Calculated properties

[G0W0@ωB97X-D3(BJ)//ωB97X-D3(BJ)] gaseous SbH2(OtBu), name: (tert-butoxo)dihydridoantimony: binding energy of occupied level 1 (counted from the highest, with levels of like energy grouped) = 9.6 eV
[G0W0@ωB97X-D3(BJ)//ωB97X-D3(BJ)] gaseous InF3(NHMe2), name: (dimethylamine)trifluoroindium: binding energy of occupied level 1 (counted from the highest, with levels of like energy grouped) = 12.1 eV
[G0W0@ωB97X-D3(BJ)//ωB97X-D3(BJ)] gaseous ZnCl2(NCMe), name: (acetonitrile)dichlorozinc: binding energy of occupied level 1 (counted from the highest, with levels of like energy grouped) = 10.6 eV
[G0W0@ωB97X-D3(BJ)//ωB97X-D3(BJ)] gaseous SbOBr2, name: dibromooxoantimony (remark: not checked against measurements): binding energy of occupied level 1 (counted from the highest, with levels of like energy grouped) = 10.4 eV, binding energy of occupied level 2 (counted from the highest, with levels of like energy grouped) = 10.9 eV, binding energy of occupied level 3 (counted from the highest, with levels of like energy grouped) = 11.0 eV, binding energy of occupied level 4 (counted from the highest, with levels of like energy grouped) = 11.1 eV, binding energy of occupied level 5 (counted from the highest, with levels of like energy grouped) = 11.4 eV, binding energy of occupied level 6 (counted from the highest, with levels of like energy grouped) = 11.7 eV
[G0W0@ωB97X-D3(BJ)//ωB97X-D3(BJ)] gaseous VCl3(NCO), name: trichloro(isocyanato)vanadium (remark: not checked against measurements): binding energy of occupied level 1 (counted from the highest, with levels of like energy grouped) = 9.9 eV, binding energy of occupied level 2 (counted from the highest, with levels of like energy grouped) = 11.6 eV, binding energy of occupied level 3 (counted from the highest, with levels of like energy grouped) = 11.8 eV, binding energy of occupied level 4 (counted from the highest, with levels of like energy grouped) = 11.8 eV, binding energy of occupied level 5 (counted from the highest, with levels of like energy grouped) = 12.7 eV, binding energy of occupied level 6 (counted from the highest, with levels of like energy grouped) = 12.7 eV
[G0W0@ωB97X-D3(BJ)//ωB97X-D3(BJ)] gaseous HfCl3(NH2), name: amidotrichlorohafnium (remark: not checked against measurements): binding energy of occupied level 1 (counted from the highest, with levels of like energy grouped) = 10.7 eV, binding energy of occupied level 2 (counted from the highest, with levels of like energy grouped) = 11.8 eV, binding energy of occupied level 3 (counted from the highest, with levels of like energy grouped) = 12.2 eV, binding energy of occupied level 4 (counted from the highest, with levels of like energy grouped) = 12.5 eV, binding energy of occupied level 5 (counted from the highest, with levels of like energy grouped) = 12.7 eV, binding energy of occupied level 6 (counted from the highest, with levels of like energy grouped) = 13.1 eV
[G0W0@ωB97X-D3(BJ)//ωB97X-D3(BJ)] gaseous Ga(acac)3, name: tris(acetylacetonato)gallium: binding energy of occupied level 1 (counted from the highest, with levels of like energy grouped) = 8.4 eV
[G0W0@ωB97X-D3(BJ)//ωB97X-D3(BJ)] gaseous SeHI, name: hydridoiodoselenium: binding energy of occupied level 1 (counted from the highest, with levels of like energy grouped) = 8.9 eV, binding energy of occupied level 2 (counted from the highest, with levels of like energy grouped) = 10.1 eV, binding energy of occupied level 3 (counted from the highest, with levels of like energy grouped) = 11.2 eV, binding energy of occupied level 4 (counted from the highest, with levels of like energy grouped) = 12.2 eV, binding energy of occupied level 5 (counted from the highest, with levels of like energy grouped) = 14.2 eV
[G0W0@ωB97X-D3(BJ)//ωB97X-D3(BJ)] gaseous V(NEtMe)3, name: tris(ethylmethylamido)vanadium (remark: not checked against measurements): binding energy of occupied level 1 (counted from the highest, with levels of like energy grouped) = 7.3 eV, binding energy of occupied level 2 (counted from the highest, with levels of like energy grouped) = 7.4 eV, binding energy of occupied level 3 (counted from the highest, with levels of like energy grouped) = 7.6 eV, binding energy of occupied level 4 (counted from the highest, with levels of like energy grouped) = 7.6 eV, binding energy of occupied level 5 (counted from the highest, with levels of like energy grouped) = 8.0 eV, binding energy of occupied level 6 (counted from the highest, with levels of like energy grouped) = 8.4 eV
[G0W0@ωB97X-D3(BJ)//ωB97X-D3(BJ)] gaseous MoH2F3, name: trifluorodihydridomolybdenum (remark: not checked against measurements): binding energy of occupied level 1 (counted from the highest, with levels of like energy grouped) = 9.7 eV, binding energy of occupied level 2 (counted from the highest, with levels of like energy grouped) = 11.0 eV, binding energy of occupied level 3 (counted from the highest, with levels of like energy grouped) = 11.3 eV, binding energy of occupied level 4 (counted from the highest, with levels of like energy grouped) = 14.6 eV, binding energy of occupied level 5 (counted from the highest, with levels of like energy grouped) = 14.8 eV, binding energy of occupied level 6 (counted from the highest, with levels of like energy grouped) = 14.9 eV
[G0W0@ωB97X-D3(BJ)//ωB97X-D3(BJ)] gaseous ReF3, name: rhenium trifluoride (remark: not checked against measurements): binding energy of occupied level 1 (counted from the highest, with levels of like energy grouped) = 8.4 eV, binding energy of occupied level 2 (counted from the highest, with levels of like energy grouped) = 9.4 eV, binding energy of occupied level 3 (counted from the highest, with levels of like energy grouped) = 9.8 eV, binding energy of occupied level 4 (counted from the highest, with levels of like energy grouped) = 15.9 eV, binding energy of occupied level 5 (counted from the highest, with levels of like energy grouped) = 16.2 eV, binding energy of occupied level 6 (counted from the highest, with levels of like energy grouped) = 17.0 eV
[G0W0@ωB97X-D3(BJ)//ωB97X-D3(BJ)] gaseous Mg(allyl)2, name: bis(allyl)magnesium: binding energy of occupied level 1 (counted from the highest, with levels of like energy grouped) = 7.8 eV
[G0W0@ωB97X-D3(BJ)//ωB97X-D3(BJ)] gaseous VBr4, name: vanadium tetrabromide (remark: not checked against measurements): binding energy of occupied level 1 (counted from the highest, with levels of like energy grouped) = 9.4 eV, binding energy of occupied level 2 (counted from the highest, with levels of like energy grouped) = 10.7 eV, binding energy of occupied level 3 (counted from the highest, with levels of like energy grouped) = 11.9 eV, binding energy of occupied level 4 (counted from the highest, with levels of like energy grouped) = 12.0 eV, binding energy of occupied level 5 (counted from the highest, with levels of like energy grouped) = 12.2 eV, binding energy of occupied level 6 (counted from the highest, with levels of like energy grouped) = 12.3 eV
[G0W0@ωB97X-D3(BJ)//ωB97X-D3(BJ)] gaseous Hf(OMe)4(NMe3), name: tetramethoxo(trimethylamine)hafnium (remark: not checked against measurements): binding energy of occupied level 1 (counted from the highest, with levels of like energy grouped) = 9.5 eV, binding energy of occupied level 2 (counted from the highest, with levels of like energy grouped) = 10.0 eV, binding energy of occupied level 3 (counted from the highest, with levels of like energy grouped) = 10.2 eV, binding energy of occupied level 4 (counted from the highest, with levels of like energy grouped) = 10.4 eV, binding energy of occupied level 5 (counted from the highest, with levels of like energy grouped) = 10.6 eV, binding energy of occupied level 6 (counted from the highest, with levels of like energy grouped) = 13.1 eV
[G0W0@ωB97X-D3(BJ)//ωB97X-D3(BJ)] gaseous GeMe2(OMe), name: methoxodimethylgermanium (remark: not checked against measurements): binding energy of occupied level 1 (counted from the highest, with levels of like energy grouped) = 7.7 eV, binding energy of occupied level 2 (counted from the highest, with levels of like energy grouped) = 10.2 eV, binding energy of occupied level 3 (counted from the highest, with levels of like energy grouped) = 10.5 eV, binding energy of occupied level 4 (counted from the highest, with levels of like energy grouped) = 11.0 eV, binding energy of occupied level 5 (counted from the highest, with levels of like energy grouped) = 11.1 eV, binding energy of occupied level 6 (counted from the highest, with levels of like energy grouped) = 11.4 eV
[G0W0@ωB97X-D3(BJ)//ωB97X-D3(BJ)] gaseous GeCl3(hfac), name: trichloro(hexafluoroacetylacetonato)germane: binding energy of occupied level 1 (counted from the highest, with levels of like energy grouped) = 10.9 eV, binding energy of occupied level 2 (counted from the highest, with levels of like energy grouped) = 11.3 eV, binding energy of occupied level 3 (counted from the highest, with levels of like energy grouped) = 12.2 eV, binding energy of occupied level 4 (counted from the highest, with levels of like energy grouped) = 12.4 eV, binding energy of occupied level 5 (counted from the highest, with levels of like energy grouped) = 12.7 eV, binding energy of occupied level 6 (counted from the highest, with levels of like energy grouped) = 12.9 eV
[G0W0@ωB97X-D3(BJ)//ωB97X-D3(BJ)] gaseous WF6(NHMe2), name: (dimethylamine)hexafluorotungsten (remark: not checked against measurements): binding energy of occupied level 1 (counted from the highest, with levels of like energy grouped) = 12.2 eV, binding energy of occupied level 2 (counted from the highest, with levels of like energy grouped) = 13.6 eV, binding energy of occupied level 3 (counted from the highest, with levels of like energy grouped) = 13.9 eV, binding energy of occupied level 4 (counted from the highest, with levels of like energy grouped) = 14.3 eV, binding energy of occupied level 5 (counted from the highest, with levels of like energy grouped) = 14.3 eV, binding energy of occupied level 6 (counted from the highest, with levels of like energy grouped) = 14.3 eV
[G0W0@ωB97X-D3(BJ)//ωB97X-D3(BJ)] gaseous GeCl2(OEt), name: dichloro(ethoxo)germanium (remark: not checked against measurements): binding energy of occupied level 1 (counted from the highest, with levels of like energy grouped) = 9.3 eV, binding energy of occupied level 2 (counted from the highest, with levels of like energy grouped) = 11.1 eV, binding energy of occupied level 3 (counted from the highest, with levels of like energy grouped) = 11.4 eV, binding energy of occupied level 4 (counted from the highest, with levels of like energy grouped) = 11.6 eV, binding energy of occupied level 5 (counted from the highest, with levels of like energy grouped) = 11.8 eV, binding energy of occupied level 6 (counted from the highest, with levels of like energy grouped) = 12.0 eV
[G0W0@ωB97X-D3(BJ)//ωB97X-D3(BJ)] gaseous ZrCl3(OAc), name: (acetato)trichlorozirconium (remark: not checked against measurements): binding energy of occupied level 1 (counted from the highest, with levels of like energy grouped) = 11.6 eV, binding energy of occupied level 2 (counted from the highest, with levels of like energy grouped) = 12.0 eV, binding energy of occupied level 3 (counted from the highest, with levels of like energy grouped) = 12.1 eV, binding energy of occupied level 4 (counted from the highest, with levels of like energy grouped) = 12.3 eV, binding energy of occupied level 5 (counted from the highest, with levels of like energy grouped) = 12.4 eV, binding energy of occupied level 6 (counted from the highest, with levels of like energy grouped) = 12.8 eV
[G0W0@ωB97X-D3(BJ)//ωB97X-D3(BJ)] gaseous SnCl4, name: tin tetrachloride: binding energy of occupied level 1 (counted from the highest, with levels of like energy grouped) = 12.4 eV
[G0W0@ωB97X-D3(BJ)//ωB97X-D3(BJ)] gaseous GaMe2(SMe), name: (methanethiolato)dimethylgallium: binding energy of occupied level 1 (counted from the highest, with levels of like energy grouped) = 9.0 eV
[G0W0@ωB97X-D3(BJ)//ωB97X-D3(BJ)] gaseous MoO(NMe2), name: (dimethylamido)oxomolybdenum (remark: not checked against measurements): binding energy of occupied level 1 (counted from the highest, with levels of like energy grouped) = 7.4 eV, binding energy of occupied level 2 (counted from the highest, with levels of like energy grouped) = 8.0 eV, binding energy of occupied level 3 (counted from the highest, with levels of like energy grouped) = 8.6 eV, binding energy of occupied level 4 (counted from the highest, with levels of like energy grouped) = 9.3 eV, binding energy of occupied level 5 (counted from the highest, with levels of like energy grouped) = 9.9 eV, binding energy of occupied level 6 (counted from the highest, with levels of like energy grouped) = 11.0 eV
[G0W0@ωB97X-D3(BJ)//ωB97X-D3(BJ)] gaseous Bi(NMe2)2, name: bis(dimethylamido)bismuth (remark: not checked against measurements): binding energy of occupied level 1 (counted from the highest, with levels of like energy grouped) = 6.7 eV, binding energy of occupied level 2 (counted from the highest, with levels of like energy grouped) = 7.6 eV, binding energy of occupied level 3 (counted from the highest, with levels of like energy grouped) = 7.9 eV, binding energy of occupied level 4 (counted from the highest, with levels of like energy grouped) = 8.5 eV, binding energy of occupied level 5 (counted from the highest, with levels of like energy grouped) = 9.0 eV, binding energy of occupied level 6 (counted from the highest, with levels of like energy grouped) = 10.3 eV